First-principles data

| compound | space group | functional | result |
|---|---|---|---|
| InAlSi2O6 | No. 42 | r²SCAN | calculated E_g 3.74 eV |
| Mn3Co3Si2 | No. 229 | PBE | atomic volume 11.2 A^3/atom |